LaPt (Cmcm) by DFT (r2SCAN) => E_form -1.27 eV per atom [experiment: formation enthalpy -199 kJ/mol (298 K, high temperature calorimetry)]
MgCo2O4 (P4122), (110) surface by DFT (r2SCAN) => ionization potential 5.03 eV
ZrPd2Be3 (P6/mmm) by r2SCAN+rVV10 => ρ_calc 7.00 g/cm³, formation energy ΔEcp relative to the most competing phases 59 meV/atom, cohesive energy 4.90 eV per atom, electronic DOS g(EF) 0.64 per eV per atom
Pb3BiNiNb3O13 (Pc), temperature: 300 by DFT (r2SCAN) (remark: without scattering by spins) => LTC in the direction of easiest heat flow at 300 K from the phonon Boltzmann equation at the r2SCAN level 1.38 W/m·K, direction-averaged phonon thermal conductivity of the isotopically pure crystal at 300 K from the Boltzmann transport equation with r2SCAN 1.19 W/m·K, BTE-calculated LTC along the a axis at 300 K using r2SCAN 1.12 W/m·K, b-axis lattice thermal conductivity at 300 K from the Boltzmann transport equation with r2SCAN 1.38 W/m·K, phonon thermal conductivity along the c axis at 300 K from r2SCAN Boltzmann transport calculations 1.06 W/m·K